## amorphous InGaZnO4 generated with a cooling rate of 3 K/ps, O atom (bonded to 3 In and 1 Ga at 2.04 to 2.36 Å), defect-free, quenched sample 6
LAK on r2SCAN geometries results
remark: such values missed their lab check; a learned potential made the glass
quadrupole coupling C_Q of ¹⁷O: 1.25 MHz

## SiCl3CH3* dissociation to SiCl2CH3* + Cl* at the (0001) surface of cobalt
harmonic transition-state theory on rev-vdW-DF2 results
remark: this method missed its lab check on barriers; further bonds break past the saddle
log10 of the forward rate constant in s⁻¹ (200 °C): 6.6
log10 of the forward rate constant in s⁻¹ (300 °C): 7.6
log10 of the forward rate constant in s⁻¹ (400 °C): 8.4
log10 of the backward rate constant in s⁻¹ (300 °C, per site at unit coverages): -5.7
log10 of the reaction probability per collision from the gas (300 °C): -4.5

## CH3CHI adsorbed on the (0001) surface of ruthenium precovered with 1.3 dmbd per nm², 1.59 nm² cell, dmbd: 2,3-dimethylbutadiene
RPBE//rev-vdW-DF2 results
remark: the same calculation in rev-vdW-DF2 missed its lab check on clean surfaces
formation energy (against CH4(g), HI(g) and H2(g)): 3.36 eV

## As substituting for Si at the Σ3 (112)[1-10] symmetric tilt grain boundary in diamond-cubic Si, charge 0, one solute atom per 1.45 nm²
DFT-PBEsol results
remark: not checked against measurements; a carrier is delocalized, so it depends on the cell's size
segregation energy from a substitutional site in bulk Si (negative if bound) (most stable site): -0.12 eV

## amorphous InGaZnO_x (In/Ga/Zn molar ratio 1/3/6), Zn atom (bonded to 4 O at 1.90 to 2.08 Å), defect-free, quenched sample 5
r2SCAN with semicore states results
remark: such values missed their lab check; a learned potential made the glass
quadrupole coupling C_Q of ⁶⁷Zn: -23.3 MHz

## monoclinic ZrO2 (P21/c), Al on Zr's site next to N on O's site, charge +3, spin 1/2, on the O site with 3 Zr at a mean 2.09 Å, about C1 symmetry, nucleus: Zr with 6 O at 2.01 to 2.28 Å and 1 N at 2.86 Å, 2.86 Å from the atom with the most spin
PBEsol on HSE06 geometries results
remark: the isotropic part is numerically unsure by about 3 MHz; the isotropic part lacks core polarization
isotropic ⁹¹Zr hyperfine coupling a: 4.13 MHz

## reaction Cu(cyclo[CCHCHCHCH])(P(CH3)3)* → Cu(P(CH3)3)* + cyclo[CCHCHCHCH]* on Al-terminated θ-CuAl2(001)
harmonic transition-state theory on r2SCAN+rVV10//rev-vdW-DF2 results
remark: the same calculation in rev-vdW-DF2 missed its lab check on barriers; no saddle, as the path falls straight to the products
log10 of the forward rate constant in s⁻¹ (200 °C): 13.0
log10 of the forward rate constant in s⁻¹ (300 °C): 12.9
log10 of the forward rate constant in s⁻¹ (400 °C): 12.8
log10 of the backward rate constant in s⁻¹ (300 °C, per site at unit coverages): 5.4

## lithium fluoride (LiF) (Fm-3m), in shear on (111) along [11-2], other stresses relaxed
DFT-PBEsol results
true shear stress (at 1.4% shear strain): 0.66 GPa
true shear stress (at 3.5% shear strain): 1.65 GPa
true shear stress (at 7% shear strain): 3.30 GPa
true shear stress (at 10.5% shear strain): 4.87 GPa
true shear stress (at 14% shear strain): 6.29 GPa
true shear stress (at 17.5% shear strain): 7.53 GPa

## anatase titanium dioxide, Mn_Ti, net spin 2 μB at charge +1 and 3 μB at charge 0
r2SCAN + one-dimensional multiphonon theory with HSE06 coupling results
remark: the same atoms are lower as another defect; the spin is unsure; may be a broken-symmetry spin state; the host also self-traps holes; from an extrapolated curve; such values missed their lab check badly, and real capture can be far faster
direct multiphonon capture cross-section at 300 K (hole capture at charge 0): 1.7e-17 cm²

## Nb4N3 (I4/mmm), vacancy-mediated migration of Zn, on Nb's site, paired with a vacancy of Nb, rich limits set by the pure elements or spontaneous vacancies, ignoring other compounds
PBEsol on r2SCAN geometries results
remark: the same calculation in r2SCAN missed its lab check; diffusion in real samples may be far faster
activation energy of diffusion with equilibrium vacancies (Nb-rich): 5.48 eV
activation energy of diffusion with equilibrium vacancies (N-rich): 3.44 eV

## monoclinic HfO2 (P21/c), Sn on Hf's site next to interstitial H, net spin 1 μB at charge 0 and 0 μB at charge -1, in a metastable form at charge 0
DD-r2SCAN + one-dimensional multiphonon theory with HSE06 coupling results
remark: one charge is never the lowest (negative U); it has rearranged away from the named sites; one vibration describes it poorly; such values missed their lab check badly, and real capture can be far faster
direct multiphonon capture cross-section at 300 K (electron capture at charge 0): 2.1e-19 cm²

## a-In-Ga-O (cation ratio In:Ga = 2:1), O atom (bonded to 3 In and 1 Ga at 1.87 to 2.39 Å), defect-free, quenched sample 5
r2SCAN with semicore states results
remark: such values missed their lab check; a learned potential made the glass
quadrupole coupling C_Q of ¹⁷O: 2.17 MHz

## tantalum nitride (TaN) (Fm-3m), Cl randomly substituted for N, 12.0 per 100 lattice sites, or 24% of the N sites
DFT-PBEsol results
remark: the perfect host distorts too; the lattice partly rebuilt itself on relaxing; a cell changed shape, which a film might not allow; not fully relaxed
density: 12.8 g/cm³
volume change from the perfect crystal with as many sites (uncertain by 0.5 points or more): 23.5 %

## reaction HfH(cyclo[CCHCHCHCH])* → HfH* + cyclo[CCHCHCHCH]* on Hf/N-terminated HfN(100)
rev-vdW-DF2 results
remark: this method puts whole depositions too far uphill
reaction energy (each species adsorbed separately): 1.81 eV

## wurtzite aluminum nitride (P63mc), Zr_Al-Ge_Al pair, charge 0
DFT (r2SCAN) results
Bader charge of N (one atom 2.0 Å from the defect's centre): -2.16 e
Bader charge of N (one atom 2.2 Å from the defect's centre): -2.20 e
Bader charge of N (mean over 2 atoms 2.6 Å from the defect's centre): -2.23 e
Bader charge of Al (mean over 2 atoms 2.8 Å from the defect's centre): 2.41 e
Bader charge of Al (one atom 2.9 Å from the defect's centre): 2.41 e
Bader charge of N (mean over 2 atoms 3.0 Å from the defect's centre): -2.17 e

## ruthenium dioxide (RuO2) (P42/mnm), He diffusing interstitially, at the highest saddle for diffusion along [001], He next to 4 O and 4 Ru
DFT (r2SCAN) results
remark: run without spin, though r2SCAN would give the crystal moments
shortest He-O distance: 1.94 Å
shortest He-Ru distance: 2.42 Å
distance of He from the nearest ideal O site: 1.80 Å
length of He's hop: 1.56 Å

## α-cristobalite SiO2(101) surface with 2.4 OSi(CH3)3 and 2.4 OH groups per nm², Si atom (in SiH2; bonded to 2 H, and to C and Si of the surface) of reacted SiH2 (turned into CH5Si (with CH3 from the slab, on Si)), coverage 0.61 per nm²
PBEsol ΔSCF on r2SCAN+rVV10 geometries results
remark: its lab check passed, but had no case like this; one of several forms of this termination; other products may be lower
core-level Si 2p3/2 binding energy (from the vacuum level of the adsorbate-free surface, calibrated to one measured line): 104.76 eV
core-level Si 2p3/2 binding-energy shift (relative to the substrate's own line): -2.82 eV

## IrSi (Pnma), I trapped at a vacancy of Si, I next to 6 Ir and 4 Si, including the vacancy's formation, I taken from HI with release of H2, removed Si referred to the pure element
RPBE on rescaled r2SCAN geometries results
remark: not checked against measurements
solution energy (without zero-point energy): 4.28 eV
solution energy (with zero-point energy from r2SCAN): 4.31 eV

## one Pb atom on free-standing graphene bearing a double vacancy with 4 rim substitutions alternating between N and O, where it lands
r2SCAN+rVV10 results
remark: this method missed its lab check
distance from the sheet's mid-plane: 1.47 Å

## tetragonal SrTiO3(001) with TiO2 termination, initially bare, after uptake of 7.4 HF/nm², reaction HF(g) → HF(surface, split or whole), 1.21 nm² cell
rev-vdW-DF2//r2SCAN+rVV10 results
remark: not checked against measurements; a rebuilt layer, which a real surface needn't reach
mean reaction energy (from zero up to this coverage): -1.65 eV
mean reaction energy (from 5.0 per nm² up to this coverage): -1.37 eV

## 4H-silicon carbide, C_i-S_C pair, on the hexagonal site of C, net spin 0 μB at charge 0 and 1 μB at charge -1
hybrid DFT (HSE06) results
remark: it has rearranged away from the named sites; such values missed their lab check
relaxation energy (charge 0, from the geometry of charge -1): 0.49 eV
Huang Rhys factor (charge 0, from the geometry of charge -1): 8.2
effective phonon energy (charge 0, along the 0/-1 configuration coordinate): 54 meV
effective phonon energy (charge -1, along the 0/-1 configuration coordinate): 52 meV
emission width at 0 K (hole capture at charge -1): 0.43 eV

## a-Ga-Zn-O (cation ratio Ga:Zn = 2:1), Zn atom (bonded to 4 O; 3.82 Å from the defect) at an O vacancy holding one H (charge -1; as H on metal; the missing O was bonded to 3 Ga; nearest metals Ga at 1.6 Å, Ga at 1.7 Å, Ga at 2.2 Å, Zn at 3.3 Å and Ga at 3.5 Å)
HSE06 on r2SCAN geometries results
remark: such values missed their lab check; a learned potential made the glass; metals trap two of the electrons
quadrupole coupling C_Q of ⁶⁷Zn: -9.3 MHz

## a single Co adatom at a close-packed step of Ir(100)
transition-state theory on RPBE with r2SCAN+rVV10's prefactor results
remark: the same calculation in r2SCAN+rVV10 missed its lab check on barriers; the prefactor is assumed, and may be tenfold off
rate per path of descending the step by exchange (25 °C): 5.8e-12 s⁻¹
rate per path of descending the step by exchange (100 °C): 3.8e-07 s⁻¹
rate per path of descending the step by exchange (250 °C): 0.12 s⁻¹
rate per path of descending the step by exchange (400 °C): 130 s⁻¹

## GeSe2 (amorphous), one NH3 molecule
rev-vdW-DF2 on r2SCAN+rVV10 geometries results
remark: not checked against measurements; a learned potential made the glass; in some cells counted from a lower form of the glass
solution energy at the lowest site (from the free gas, negative if bound, median over 5 cells): -0.64 eV